Q: What does r2SCAN molecular dynamics give for the recoil ejection of S from the surface of m-HfO2(-111), bare before treatment, with S on O sites at 3.1 nm⁻² (kick along the outward normal to the S atom, which has 2 S-Hf bonds to the surface and is outermost, 1.31 nm² cell at 0 K, one trajectory after a recoil of 7.964 eV)?
A: The local magnetic moment in the atomic spheres of the S at 95.75 fs is 0.84 Bohr magnetons.

Q: What does ωB97M-V/SMD//B3LYP-D4 give for the aqueous cleavage of the Sn-O bond of Sn(OH)3-OSn(OH)2CH3 (a cluster model of a tin-oxo resist) by HF (3 further explicit waters, etchant at 1 mol/L, a path on which the metal first binds the new group) (remark: this method missed its lab check; includes the metal's uptake of water; the metal may hold too few waters; forms with a further bridge, which can be much lower, were left out)?
A: The complexation free energy at 25 °C (reactant complex minus separated reactants) is -52.0 kJ mol⁻¹, the free energy of TS1 (Sn–F formation with H transfer) relative to the isolated reactants at 25 °C is -19.6 kJ mol⁻¹, the intermediate free energy referenced to the free reactants (bond not yet broken, entering group other than water bonded to the metal, 25 °C) is -76.4 kJ mol⁻¹, the Gibbs energy of the Sn–O cleavage transition state (TS2) at 25 °C measured from the reactants at infinite separation is -38.3 kJ mol⁻¹ and the ΔG(separated reactants → product complex) at 25 °C is -65.0 kJ mol⁻¹.

Q: What does PBEsol on r2SCAN geometries give for an interstitial Ni atom in Si-rich hydrogenated amorphous silicon nitride (a-SiN:H) containing 13 at.% H (mean over cells' lowest sites) (remark: not checked against measurements; the glass is a bond-switching model; inside a band)?
A: The double donor level (+1/+2) above E_v is -0.16 eV.

Q: What does HSE give for Ge_Al–O_N in wurtzite AlN (charge +1, spin 1/2, about Cs symmetry, nucleus: Al with 1 O at 1.84 Å and 3 N at 1.86 to 1.89 Å, 3.3 Å from the atom with the most spin) (remark: this charge is never the stable one; the isotropic part lacks core polarization)?
A: The ²⁷Al principal hyperfine constant A_ii (smallest in magnitude) is -3.36 MHz, the intermediate-magnitude principal value of the ²⁷Al hyperfine tensor is -4.70 MHz and the aluminum-27 A-tensor principal value with the largest magnitude is -5.57 MHz.

Task: estimate the HSE06 on r2SCAN geometries result for an O atom (bonded to 1 Ga and 3 Zn; 2.62 Å from the defect) at an O vacancy holding one H (charge +1; as H on metal; the missing O was bonded to 1 Ga and 3 Zn; nearest metals Zn at 1.7 Å, Zn at 2.3 Å, Zn at 2.5 Å, Zn at 2.6 Å and Ga at 3.3 Å) in amorphous gallium-zinc oxide (1:2 Ga:Zn) (remark: such values missed their lab check; a learned potential made the glass; includes a lasting rearrangement of the glass).
Answer: ¹⁷O quadrupolar coupling constant C_Q -5.43 MHz

Task: estimate the HISS result for interstitial oxygen in amorphous indium gallium zinc oxide (In:Ga:Zn = 3:2:1) (Fermi level at the conduction band minimum, against ½O2) (remark: a learned potential made the glass; not checked against measurements, and a related check on crystals missed).
Answer: standard deviation of the defect formation energy across sites (q = -2) 0.28 eV

Task: estimate the r2SCAN+rVV10 result for a slab model of the orthorhombic Pca21 ZrO2 (011) surface (free-standing, 8 cation layers) (polar axis c, with 1 × (3 O replaced by 2 N) on each face per 38 Å² cell) (remark: not checked against measurements; the k-mesh can miss a band edge).
Answer: electron affinity of the P+ face measured from the bulk E_C 1.99 eV

Task: estimate the HSE06 on r2SCAN geometries result for an In atom (bonded to 5 O; 3.64 Å from the defect) at interstitial H (charge +1; as a hydroxyl; nearest metals Ga at 2.4 Å, Ga at 2.5 Å, In at 2.5 Å, Ga at 2.6 Å and In at 2.8 Å) in amorphous indium-gallium oxide (1:2 In:Ga) (remark: such values missed their lab check, which had only other elements; a learned potential made the glass).
Answer: ¹¹⁵In quadrupole coupling C_Q (eQV_zz/h) -103 MHz

Task: estimate the r2SCAN+rVV10 result for the band of the Si-O stretch of OH bonded to Si (mixed with the motion of the slab's own bonds; bend of OH bonded to Si; the lower in wavenumber of 2 such; 2 modes per cell) at the reacting site after the step O-Hf(C5H5)2Cl* + H2O → O-Hf(C5H5)2(OH)* + HCl (earlier: HfCp2Cl2 binds at O-H and loses Cl as HCl) on α-cristobalite SiO2(101) with 4.9 single silanols per nm² (1.6 nm² cell) (remark: such values missed their lab check in r2SCAN+rVV10; the product may have lower forms).
Answer: intensity-weighted band centre (harmonic) 907 cm^-1

Q: What does GGA-PBEsol give for Ag at the coincidence interface of Rh(111) with Ti-terminated TiN(111) (one solute atom per 1.00 nm², matched at 16:13 surface cells, rotated by 13.9°, TiN strained by -0.4% and -0.4%) (remark: the same calculation in r2SCAN missed its lab check; an idealized interface, with no sites tried inside the TiN; the conductor would break within itself first)?
A: The Rice-Wang change in work of separation per solute atom, solute on the Rh fracture surface (negative if embrittling) is -0.83 eV.

Task: estimate the PBE0-D3(BJ)/SMD//B3LYP-D4 with no outer waters result for the complexation reaction [Rh(H2O)6]³⁺ + C2O4²⁻ = [Rh(C2O4)(H2O)4]⁺ + 2 H2O in water (ligand, in any protonation state: oxalate) (remark: the same calculation in ωB97M-V/SMD missed its lab check; the method's mean absolute error on like measurements is 10.0 log units).
Answer: log10 of the complex formation constant at 25 °C 28.8

Q: What does DD-PBE0 on HSE06 geometries give for the point defect Co_Hf in HfZrO4 in Pc (polar orthorhombic phase, Hf and Zr in alternate (001) planes, charge -2, spin 3/2, about C1 symmetry, nucleus: Zr with 7 O at 1.98 to 2.29 Å, 3.6 Å from the atom with the most spin) (remark: hardly checked against measurements for such a metal; the isotropic part lacks core polarization)?
A: The ⁹¹Zr anisotropic hyperfine coupling constant b (A∥ = a + 2b) is 0.19 MHz.

Task: estimate the r²SCAN result for the point defect Ni_Hf in zircon-type HfSiO4 (net spin 2 μB at charge -2 and 1 μB at charge -3) (remark: from an extrapolated curve; such values missed their lab check).
Answer: energy released on relaxing charge state -3 from the equilibrium geometry of charge state -2 to its own 0.88 eV and Huang–Rhys factor for lattice relaxation after the charge-state change -2 → -3, evaluated in charge state -3 29

Q: What does r²SCAN give for N_P–V_P in zinc-blende InP in F-43m (charge +1, C1 symmetry, local vibrational mode: the 2nd highest of 3) (remark: the structure may be metastable in r2SCAN)?
A: The harmonic frequency ω is 424 cm^-1, the harmonic vibrational frequency (64-site supercell, single k-point) is 417 cm^-1 and the localised-mode wavenumber in the harmonic approximation for ¹⁵N rather than ¹⁴N on the defect's N site is 411 cm^-1.

Task: estimate the HSE06//r2SCAN+rVV10 result for the initially bare (110) surface of rutile SnO2 after exchanging 2.3 oxygen atoms per square nanometer for 2 fluorine atoms apiece (1.29 nm² cell) (remark: sensitive to the slab's thickness).
Answer: valence band edge of the top half of the slab, referenced to the vacuum level -9.70 eV and CBM of the slab's upper half vs. vacuum -6.37 eV

Task: estimate the PBEsol on HSE06 geometries result for V_O–H_i in A-La2O3 (charge -3, spin 1, on the O site with 4 La at a mean 2.39 Å, about C3v symmetry, nucleus: La with 7 O at 2.37 to 2.79 Å, 3.87 Å from the atom with the most spin, mean of 3 alike) (remark: hardly checked against measurements for such a metal; not fully relaxed; the orbital term is left out, and may be large; the isotropic part lacks core polarization).
Answer: ¹³⁹La Fermi contact hyperfine coupling 1.68 MHz and anisotropic ¹³⁹La hyperfine coupling constant b (A∥ = a + 2b) 1.58 MHz

Q: What does r2SCAN ΔSCF on r2SCAN+rVV10 geometries give for a C atom (in C5HF6O2; bonded to 3 F and C; one of 2 alike) of reacted hexafluoroacetylacetone (enol) (split into C5HF6O2 (on N and Si) and H (on N)) on clean β-Si3N4(0001) surface (coverage 0.67 per nm²) (remark: its lab check passed, but had no case like this; the surface is metastable, as it has a lower form; other products may be lower)?
A: The binding energy E_b of the carbon 1s level with respect to the vacuum level of the surface without adsorbates (calibrated to one measured line) is 297.15 eV.

Q: What does LAK on r2SCAN geometries give for an O atom (neighbours Ga at 1.82 Å (which has 4 O), Ga at 1.86 Å (3 O), Zn at 1.97 Å (4 O); 3.42 Å from the defect) at an O vacancy with one H 2.2 Å away (charge 0; as H on metal; the missing O was bonded to 2 Ga and 1 Zn; the metals nearest to the vacant site are Ga at 1.9 Å, Zn at 2.5 Å, Ga at 2.7 Å, Zn at 3.1 Å and Zn at 3.2 Å) in a-In–Ga–Zn–O with cation ratio In:Ga:Zn = 1:1:2 (remark: not checked against measurements; a learned potential made the glass; this form is never the stable one in HSE06)?
A: The ¹⁷O isotropic hyperfine coupling constant is -70.9 MHz, the smallest-magnitude principal component of the oxygen-17 hyperfine interaction is -58.6 MHz, the principal ¹⁷O hyperfine coupling constant of intermediate magnitude is -58.9 MHz and the principal ¹⁷O HFCC (largest in magnitude) is -95.2 MHz.

Task: estimate the LAK on r2SCAN geometries result for an In atom (bonded to 6 O; to 5 O without the defect; 3.07 Å from the defect) at an O vacancy holding one H (charge +1; as H on metal; the missing O was bonded to 4 In; nearest metals In at 2.1 Å, In at 2.3 Å, In at 2.3 Å, In at 2.5 Å and In at 3.1 Å) in a-In–Ga–Zn–O with cation ratio In:Ga:Zn = 3:1:1 (remark: such values missed their lab check, which had only other elements; a learned potential made the glass).
Answer: ¹¹⁵In quadrupole coupling C_Q (eQV_zz/h) 212 MHz

Q: What does HSE06 on r2SCAN geometries give for an O atom (bonded to 1 In and 3 Zn; 2.79 Å from the defect) at interstitial H (charge -1; as H on metal; nearest metals Zn at 1.7 Å, Zn at 1.9 Å, Zn at 2.5 Å, Zn at 2.8 Å and Zn at 3.1 Å) in a-In–Ga–Zn–O with cation ratio In:Ga:Zn = 2:1:3 (remark: such values missed their lab check; a learned potential made the glass; usually not the lowest form at this charge; includes a lasting rearrangement of the glass)?
A: The ¹⁷O quadrupolar coupling constant C_Q is 3.23 MHz.

Task: estimate the LAK on r2SCAN geometries result for a Zn atom (bonded to 4 O; 3.20 Å from the defect) at an O vacancy holding one H (charge +1; as H on metal; the missing O was bonded to 2 Ga and 1 Zn; nearest metals Ga at 1.7 Å, Zn at 2.2 Å, Ga at 2.9 Å, Ga at 3.0 Å and Zn at 3.3 Å) in a-In–Ga–Zn–O with cation ratio In:Ga:Zn = 1:2:1 (remark: such values missed their lab check; a learned potential made the glass; includes a lasting rearrangement of the glass).
Answer: ⁶⁷Zn NMR quadrupolar coupling parameter C_Q -29.2 MHz

Task: estimate the r2SCAN+rVV10 result for one O2 molecule on free-standing monolayer 1H-MoS2 with a through-sheet S divacancy formed by the nearest top and bottom S vacancies (in its physisorption well) (remark: the molecule can also react with the sheet).
Answer: centre-of-mass distance to the sheet's mid-plane 3.87 Å, lateral offset d_∥ of the centre of mass relative to the defect centre 0.38 Å, tilt of the molecule's axis away from the membrane normal 59 degrees, sum of the net atomic Bader charges in the molecule -0.04 e, shortest O(molecule)–Mo(sheet) distance 3.86 Å and shortest O(molecule)–S(sheet) distance 3.50 Å

Q: What does r2SCAN+rVV10 give for manganese cluster containing 4 atoms, supported on aluminum(111) (lowest form found, unreacted with the surface) (remark: this method missed its lab check)?
A: The energy gain per atom on clustering of isolated adatoms (positive if clustering is favourable) is 0.49 eV, the detachment energy of one atom to an isolated adatom is 0.67 eV and the E_bind per atom, free-atom reference (positive = stable) is 2.63 eV.

Task: estimate the r2SCAN-D4/SMD//B3LYP-D4 result for Si–O scission (cluster: Si(CH3)2(OH)-OSi(OH)3, model for: low-k OSG, etchant: aq. H2PO4⁻) (3 further explicit waters, etchant at 1 mol/L, associative path) (remark: this method missed its lab check).
Answer: complexation free energy at 25 °C (reactant complex minus separated reactants) -20.1 kJ mol⁻¹, Gibbs energy change from the separated reactants to the first intermediate (adduct) at 25 °C 77.2 kJ mol⁻¹, G(TS2) − G(separated reactants) for H transfer at 25 °C 82.9 kJ mol⁻¹, ΔG(separated reactants → adduct Int2) at 25 °C 68.8 kJ mol⁻¹, G(TS3) − G(separated reactants) at 25 °C for Si–O bond breaking with 2 H transfers 75.9 kJ mol⁻¹ and ΔG(separated reactants → product complex) at 25 °C -8.6 kJ mol⁻¹